DFT-r2SCAN predicts that ScZr3C3Br2 in P2_1/m, no. 11 has a magnetization M of 0.00 μ_B/atom.
DFT-r2SCAN predicts that W9FeAl in R3m has a shear modulus G of 124 GPa and an elastic modulus (E) of 322 GPa.
r2SCAN+rVV10 predicts that Sr3N2H4 in R-3m, no. 166 has a V/N of 14.5 Å³ per atom.
DFT-r2SCAN gives Mn10RhPd33I2 in Amm2, no. 38 (remark: the magnetic order is undecided) a largest atomic magnetic moment of 4.21 μB, a volume magnetization μ_0M of 0.01 T, a modulus of the electron spin polarization P(E_F) of 1 % and a FM stabilisation energy against the most favourable competing order of -38 meV per magnetic atom.